Relaxed structures from a DFT study of In on P's site at the In core of the 30° Shockley partial in InP (F-43m)

They can include metastable forms and reference structures, such as a clean host or a free molecule. Learned potentials proposed many of the starting structures, and made any amorphous part.

The defect in the dipole's cell (In289P287, charge +1, net moment 1 μB), relaxed in r2SCAN:
576
Lattice="22.3452 -20.4671 0.9988 21.172 20.4671 -0.9253 0 0 16.707" pbc="T T T"
P 13.007 9.781 -0.408
In 15.433 10.629 -0.293
In 29.904 10.651 -0.329
P 15.462 13.196 -0.285
P 17.899 6.383 -0.23
P 25.143 6.372 -0.182
In 20.317 7.224 -0.189
In 27.544 7.227 -0.229
P 20.286 9.78 -0.215
P 27.512 9.78 -0.247
In 22.699 10.627 -0.203
P 22.699 13.183 -0.176
In 25.105 14.034 -0.202
In 17.883 14.056 -0.203
P 22.812 2.964 -0.096
In 25.213 3.818 -0.107
P 17.943 16.62 -0.134
P 25.13 16.589 -0.127
In 20.374 17.475 -0.088
In 15.865 0.44 0.037
In 22.941 0.412 0.039
P 13.526 -0.479 0.139
In 27.986 -2.993 0.25
In 13.55 -3.033 0.292
P 30.524 -7.237 0.392
P 32.97 -3.752 0.384
In 11.176 -6.562 0.485
In 32.944 -6.34 0.481
P 11.227 -4.048 0.492
P 8.736 -7.277 0.622
In 6.346 -3.008 0.734
In 35.412 -2.916 0.79
P 6.394 -0.445 0.868
In 4.061 0.468 0.98
P 42.91 -0.43 1.057
In 40.501 0.429 1.088
P 4.41 3.002 1.237
P 35.584 -0.379 1.267
In 6.862 3.832 1.3
P 6.922 6.387 1.417
P 9.978 -0.638 1.628
In 35.907 3.948 1.561
P 35.962 6.484 1.579
In 9.361 7.2 1.615
P 11.895 2.919 1.716
P 33.514 3.147 1.74
In 11.795 10.664 1.659
In 14.306 3.821 1.843
P 14.247 6.378 1.761
In 16.671 7.225 1.844
In 31.128 7.33 1.762
P 16.655 9.784 1.804
P 31.124 9.865 1.756
In 26.312 10.627 1.85
In 28.808 3.841 1.947
P 21.529 6.373 1.908
P 28.757 6.398 1.859
In 23.939 7.221 1.908
P 23.906 9.777 1.883
In 19.073 10.636 1.865
P 19.087 13.197 1.887
P 26.306 13.182 1.872
In 21.504 14.047 1.916
P 31.247 -0.45 2.047
P 19.191 2.97 1.957
P 26.419 2.969 1.991
In 21.602 3.818 1.984
P 21.56 16.606 1.994
In 23.973 17.47 1.982
P 24.159 -0.446 2.136
In 12.247 0.409 2.142
In 19.357 0.423 2.143
In 26.548 0.416 2.13
In 21.935 -16.619 2.236
P 16.954 -0.427 2.188
P 19.524 -17.483 2.285
P 22.004 -14.061 2.329
In 24.421 -13.212 2.337
In 21.994 -6.392 2.341
P 21.927 -3.838 2.266
In 17.104 -2.979 2.299
In 24.339 -2.997 2.279
In 17.204 -13.174 2.401
P 24.444 -10.653 2.37
P 17.202 -10.624 2.427
In 19.612 -9.786 2.375
In 26.865 -9.812 2.416
P 26.853 -7.253 2.386
P 19.583 -7.232 2.358
In 14.753 -6.398 2.448
P 14.71 -3.843 2.407
P 29.227 -3.847 2.366
In 31.641 -2.957 2.406
In 33.493 0.669 2.352
In 29.274 -6.406 2.462
In 9.962 -3.102 2.475
P 31.727 -10.691 2.559
In 12.374 -9.806 2.573
P 12.356 -7.259 2.611
P 34.162 -7.226 2.593
In 7.533 -6.437 2.721
In 36.596 -6.401 2.792
P 7.56 -3.886 2.772
In 7.829 0.43 2.795
P 36.657 -3.837 2.856
In 39.103 -3.003 2.976
P 2.958 -0.436 3.079
In 0.565 0.436 3.118
P 39.362 -0.453 3.192
In 36.98 0.389 3.303
P 8.138 2.928 3.371
P 37.098 2.97 3.576
In 10.595 3.722 3.742
P 10.586 6.305 3.725
In 34.765 7.298 3.686
P 32.344 6.52 3.832
In 13.002 7.206 3.83
P 13.006 9.78 3.765
In 32.377 3.993 3.868
P 17.892 6.365 3.941
P 27.523 9.795 3.934
In 15.432 10.628 3.881
In 29.921 10.666 3.862
P 15.459 13.192 3.887
P 15.529 2.966 3.969
P 30.038 2.969 4.01
In 17.956 3.81 4.027
P 25.153 6.378 3.999
In 20.308 7.221 3.985
In 27.554 7.24 3.952
P 20.286 9.779 3.954
In 22.699 10.633 3.969
P 22.714 13.193 3.993
In 17.882 14.038 3.98
In 25.122 14.052 3.97
P 25.188 16.614 4.042
P 22.821 2.969 4.084
In 25.221 3.823 4.075
P 17.948 16.598 4.065
In 20.369 17.462 4.096
P 27.737 -0.455 4.239
P 20.591 -0.437 4.223
In 15.664 0.422 4.237
In 22.985 0.418 4.225
In 30.122 0.391 4.186
P 23.129 -17.476 4.32
In 25.551 -16.613 4.329
In 18.318 -16.619 4.383
P 25.628 -14.057 4.428
In 20.8 -13.204 4.423
P 23.207 -7.243 4.435
In 18.379 -6.39 4.45
P 18.32 -3.837 4.381
P 25.564 -3.849 4.385
In 20.722 -2.988 4.351
In 27.981 -3.001 4.432
P 13.223 -0.436 4.367
P 18.39 -14.058 4.47
In 28.054 -13.213 4.497
P 28.091 -10.651 4.515
P 20.813 -10.645 4.46
In 16.002 -9.788 4.528
In 23.228 -9.8 4.455
P 15.975 -7.239 4.52
In 25.626 -6.405 4.463
P 32.986 -3.737 4.541
In 13.475 -2.986 4.475
P 13.599 -10.633 4.633
In 30.519 -9.804 4.627
P 30.532 -7.23 4.566
In 11.111 -6.354 4.674
In 32.951 -6.324 4.652
P 11.056 -3.764 4.687
P 8.73 -7.25 4.807
In 6.431 -2.998 4.898
In 35.46 -2.987 4.961
P 6.739 -0.44 4.985
In 4.295 0.428 5.11
In 33.596 0.655 5.157
P 42.89 -0.445 5.261
In 40.507 0.432 5.319
P 35.843 -0.484 5.416
P 4.446 2.981 5.398
In 6.885 3.814 5.455
P 6.933 6.376 5.579
In 35.961 3.912 5.684
P 35.98 6.456 5.748
In 9.365 7.199 5.782
In 11.795 10.662 5.833
P 11.841 2.882 5.921
P 33.583 3.096 5.915
P 14.231 6.35 5.939
P 31.13 9.827 5.936
In 14.274 3.787 6.03
P 28.762 6.386 6.034
In 16.661 7.198 6.015
In 31.149 7.28 5.95
P 16.656 9.756 5.967
In 19.073 10.618 6.04
In 26.303 10.626 6.024
P 19.191 2.973 6.131
In 28.83 3.828 6.083
P 21.524 6.377 6.082
In 23.933 7.224 6.079
P 23.897 9.779 6.059
P 19.099 13.177 6.059
P 26.293 13.18 6.055
In 21.512 14.038 6.087
In 23.987 17.475 6.14
P 31.496 -0.383 6.249
P 26.435 2.966 6.167
In 21.6 3.822 6.156
P 21.579 16.597 6.162
P 16.97 -0.438 6.284
P 24.184 -0.441 6.334
In 19.363 0.424 6.277
In 26.584 0.413 6.334
In 21.927 -16.612 6.413
P 19.516 -17.478 6.457
P 22.002 -14.055 6.505
In 24.417 -13.199 6.513
P 24.447 -10.642 6.545
P 19.583 -7.233 6.542
In 21.995 -6.392 6.521
P 14.709 -3.855 6.534
P 21.929 -3.837 6.452
P 29.265 -3.822 6.536
In 17.102 -2.988 6.456
In 24.341 -2.994 6.459
In 17.212 -13.18 6.572
P 17.205 -10.628 6.611
In 19.614 -9.787 6.554
In 26.869 -9.8 6.594
P 26.867 -7.239 6.561
In 14.756 -6.408 6.606
In 29.29 -6.386 6.634
In 31.688 -2.919 6.575
In 12.103 0.4 6.562
P 31.728 -10.693 6.732
In 12.369 -9.814 6.714
P 12.356 -7.269 6.702
P 34.161 -7.228 6.767
In 7.519 -6.442 6.909
In 9.923 -3.099 6.915
In 36.601 -6.427 6.977
P 7.522 -3.897 6.994
P 36.665 -3.867 7.052
In 39.099 -3 7.16
P 3.027 -0.432 7.168
In 0.642 0.44 7.233
In 7.676 0.444 7.223
P 39.334 -0.444 7.413
In 36.957 0.48 7.477
P 8.088 2.961 7.573
P 9.929 -0.627 7.739
P 37.113 3.02 7.764
In 34.763 7.287 7.848
In 10.559 3.735 7.938
P 10.573 6.313 7.903
P 13.006 9.77 7.937
In 32.403 3.849 8.038
P 32.373 6.415 8.009
In 12.995 7.199 8.005
In 15.442 10.586 8.049
In 29.901 10.65 8.021
P 15.487 13.139 8.041
P 15.556 2.972 8.142
P 17.894 6.383 8.123
In 27.541 7.224 8.117
P 20.28 9.782 8.139
P 27.508 9.779 8.105
In 17.898 14.023 8.149
P 30.026 2.989 8.189
In 17.968 3.832 8.2
In 25.215 3.82 8.239
P 25.139 6.374 8.171
In 20.311 7.226 8.164
In 22.693 10.629 8.15
P 22.694 13.186 8.18
In 25.099 14.037 8.152
P 17.979 16.583 8.224
P 25.125 16.592 8.23
In 30.283 0.45 8.336
P 22.812 2.966 8.256
In 20.401 17.459 8.268
P 20.542 -0.433 8.4
P 27.868 -0.432 8.408
In 15.858 0.44 8.389
In 22.946 0.413 8.393
P 23.144 -17.473 8.482
In 25.566 -16.614 8.487
In 20.704 -2.985 8.526
P 13.521 -0.481 8.492
In 18.347 -16.608 8.568
P 18.399 -14.051 8.648
P 25.634 -14.057 8.593
In 20.808 -13.199 8.603
P 20.821 -10.642 8.637
In 23.235 -9.795 8.633
P 23.217 -7.238 8.611
In 18.364 -6.388 8.627
In 25.635 -6.395 8.636
P 18.296 -3.832 8.56
P 25.582 -3.837 8.557
In 13.547 -3.034 8.646
In 28.001 -2.987 8.594
In 28.062 -13.226 8.663
P 28.091 -10.66 8.688
In 15.985 -9.79 8.704
P 15.955 -7.235 8.7
P 30.529 -7.236 8.742
P 32.978 -3.75 8.725
P 13.574 -10.626 8.806
In 30.517 -9.812 8.802
In 11.171 -6.561 8.84
In 32.949 -6.338 8.83
P 11.223 -4.048 8.847
P 8.732 -7.278 8.975
In 6.342 -3.004 9.089
In 35.443 -2.983 9.125
P 6.391 -0.442 9.223
In 4.057 0.468 9.339
P 43.026 -0.453 9.411
In 40.654 0.428 9.434
P 35.681 -0.429 9.494
P 4.405 3.001 9.59
In 6.858 3.826 9.653
P 6.918 6.381 9.771
In 35.956 3.908 9.887
P 35.977 6.45 9.92
P 9.973 -0.637 9.982
In 9.357 7.189 9.967
In 11.79 10.639 10.007
P 11.892 2.917 10.068
P 14.244 6.375 10.114
In 31.14 7.3 10.067
P 31.127 9.842 10.091
P 33.579 3.059 10.163
In 14.303 3.82 10.197
P 28.76 6.393 10.201
In 16.669 7.219 10.203
P 16.653 9.776 10.166
P 23.9 9.78 10.236
In 19.071 10.628 10.226
In 26.306 10.629 10.198
P 26.301 13.184 10.226
P 19.184 2.973 10.31
P 26.424 2.967 10.332
In 21.595 3.822 10.331
In 28.812 3.838 10.268
P 21.522 6.376 10.26
In 23.931 7.225 10.257
P 19.087 13.189 10.255
In 21.502 14.042 10.278
In 23.973 17.468 10.345
In 26.586 0.414 10.449
P 21.561 16.601 10.366
P 16.948 -0.428 10.539
P 24.187 -0.442 10.477
P 31.428 -0.432 10.502
In 12.244 0.408 10.495
In 19.348 0.425 10.491
P 19.545 -17.483 10.634
In 21.952 -16.615 10.589
P 21.933 -3.836 10.618
In 24.346 -2.994 10.628
P 22.011 -14.058 10.682
In 17.213 -13.182 10.747
In 24.427 -13.21 10.689
P 24.445 -10.651 10.722
In 19.614 -9.788 10.726
P 19.585 -7.234 10.71
P 26.855 -7.249 10.737
In 21.997 -6.391 10.692
P 29.235 -3.841 10.712
In 17.102 -2.98 10.652
P 17.203 -10.632 10.779
In 26.866 -9.81 10.767
In 14.751 -6.4 10.799
In 29.277 -6.406 10.808
P 14.708 -3.845 10.76
In 9.959 -3.1 10.829
In 31.658 -2.985 10.765
P 31.72 -10.704 10.911
In 12.371 -9.81 10.922
P 34.155 -7.255 10.941
In 33.739 0.589 10.851
P 12.354 -7.262 10.963
In 36.612 -6.505 11.114
In 7.528 -6.432 11.071
P 36.701 -3.963 11.142
P 7.556 -3.882 11.126
In 7.824 0.429 11.153
In 39.119 -3.055 11.32
P 2.972 -0.44 11.448
In 37.225 0.426 11.358
P 39.521 -0.507 11.515
In 0.583 0.435 11.506
P 8.135 2.927 11.726
P 37.142 2.962 11.925
In 34.774 7.288 12.019
In 10.594 3.718 12.097
P 10.584 6.301 12.079
P 13.004 9.774 12.121
In 32.333 4.028 12.168
P 32.339 6.544 12.165
In 13.001 7.201 12.185
In 15.43 10.62 12.247
In 29.92 10.666 12.191
P 15.528 2.967 12.323
P 17.889 6.369 12.304
P 25.149 6.38 12.343
In 20.306 7.221 12.343
In 27.549 7.243 12.288
P 20.285 9.779 12.316
P 27.521 9.797 12.278
In 22.698 10.632 12.328
P 15.452 13.184 12.257
In 17.875 14.036 12.344
In 25.121 14.051 12.328
P 22.814 2.969 12.427
P 30.014 2.989 12.36
In 17.955 3.813 12.383
In 25.212 3.825 12.41
P 22.712 13.191 12.356
P 17.933 16.599 12.442
P 25.188 16.612 12.404
In 30.105 0.423 12.513
In 20.357 17.464 12.459
P 27.74 -0.456 12.58
P 20.585 -0.439 12.565
In 15.662 0.423 12.59
In 22.977 0.418 12.552
P 23.13 -17.476 12.681
In 18.361 -16.604 12.741
In 25.552 -16.618 12.687
P 18.319 -3.838 12.733
P 25.569 -3.846 12.737
In 20.721 -2.99 12.701
P 13.223 -0.436 12.72
P 25.623 -14.062 12.783
P 18.4 -14.048 12.824
In 20.811 -13.198 12.778
P 20.816 -10.641 12.813
In 23.231 -9.797 12.808
P 23.209 -7.24 12.788
In 18.379 -6.391 12.801
In 25.628 -6.404 12.816
In 13.475 -2.986 12.827
In 27.989 -3.005 12.781
In 28.048 -13.225 12.851
P 28.075 -10.665 12.868
In 16.002 -9.789 12.877
P 30.494 -7.268 12.92
P 15.975 -7.241 12.87
P 32.916 -3.842 12.895
P 13.6 -10.642 12.977
In 30.502 -9.835 12.981
In 11.111 -6.353 13.024
In 32.915 -6.412 13.008
P 11.056 -3.764 13.039
P 8.73 -7.251 13.149
In 35.402 -3.187 13.168
In 6.432 -2.999 13.256
P 6.738 -0.441 13.346
In 35.678 -0.473 13.492
In 4.294 0.425 13.482
P 42.865 -0.441 13.634
In 40.476 0.441 13.721
P 4.446 2.979 13.758
In 6.885 3.811 13.812
P 6.932 6.373 13.935
In 33.386 0.859 14.044
In 35.971 3.918 14.046
P 35.979 6.464 14.091
In 9.364 7.194 14.138
In 11.794 10.653 14.192
P 11.843 2.883 14.277
P 33.507 3.319 14.304
P 14.232 6.354 14.297
In 31.127 7.318 14.277
P 16.651 9.769 14.34
P 31.124 9.856 14.274
In 14.276 3.79 14.387
In 28.792 3.851 14.433
P 21.528 6.374 14.436
P 28.751 6.403 14.377
In 16.659 7.208 14.378
In 23.937 7.22 14.432
P 23.902 9.775 14.412
In 19.071 10.624 14.401
In 26.308 10.623 14.376
P 19.092 13.184 14.424
P 26.297 13.176 14.408
In 21.507 14.043 14.447
P 19.193 2.972 14.484
P 26.409 2.97 14.508
In 21.603 3.82 14.508
P 21.569 16.602 14.524
In 23.981 17.475 14.499
P 16.971 -0.437 14.636
In 19.366 0.423 14.627
P 24.146 -0.448 14.666
P 31.318 -0.412 14.658
In 26.53 0.419 14.651
P 19.519 -17.47 14.829
In 21.934 -16.611 14.777
P 21.926 -3.839 14.804
In 17.103 -2.987 14.808
In 24.337 -2.999 14.81
P 22.002 -14.054 14.864
In 17.213 -13.17 14.925
In 24.418 -13.2 14.869
P 24.444 -10.643 14.9
In 19.615 -9.785 14.907
In 26.866 -9.804 14.95
P 19.581 -7.232 14.894
P 26.859 -7.242 14.917
In 21.994 -6.393 14.874
P 14.71 -3.853 14.886
P 29.255 -3.824 14.896
In 31.691 -2.959 14.949
In 12.107 0.401 14.916
P 17.204 -10.621 14.963
In 14.758 -6.406 14.957
In 29.282 -6.393 14.994
P 31.726 -10.699 15.088
In 12.372 -9.812 15.059
P 12.358 -7.267 15.051
P 34.154 -7.24 15.128
In 7.525 -6.448 15.26
In 36.585 -6.401 15.335
P 7.527 -3.903 15.347
In 9.926 -3.1 15.268
P 36.606 -3.826 15.39
In 39.043 -2.966 15.51
P 3.002 -0.43 15.532
In 0.607 0.435 15.613
In 7.683 0.445 15.579
P 39.148 -0.394 15.742
In 36.731 0.609 15.913
P 8.093 2.963 15.929
P 9.935 -0.628 16.092
P 37.098 3.109 16.16
In 34.763 7.303 16.203
In 10.563 3.739 16.293
P 10.577 6.317 16.259
In 32.298 4.011 16.433
P 32.334 6.539 16.365
In 12.999 7.208 16.363
P 15.56 2.973 16.497
P 29.972 3.016 16.535
In 17.973 3.831 16.555
P 27.722 -0.448 16.747
In 30.08 0.469 16.694
P 23.143 -17.477 16.846
In 25.565 -16.615 16.845
P 20.538 -0.435 16.752
In 18.349 -16.581 16.933
P 25.632 -14.059 16.949
P 18.296 -3.83 16.912
P 25.57 -3.845 16.912
In 20.704 -2.986 16.879
P 18.397 -14.029 17.005
In 20.808 -13.191 16.96
In 28.061 -13.226 17.018
P 28.09 -10.661 17.043
P 20.82 -10.637 16.992
In 23.234 -9.796 16.988
P 23.212 -7.241 16.966
In 18.365 -6.385 16.981
In 25.629 -6.401 16.994
In 15.987 -9.782 17.058
P 15.955 -7.228 17.053
P 13.575 -10.611 17.156
In 30.516 -9.812 17.156
